Simulation summary

Te at the fcc Ag Σ9 (221)[1-10] symmetric tilt GB, substituting for Ag 1.8 Å from the boundary plane, one solute atom per 0.76 nm² / DFT-r2SCAN (remark: this method missed its lab check) / energy of the segregated solute minus that of the solute on a substitutional site in bulk Ag: -0.25 eV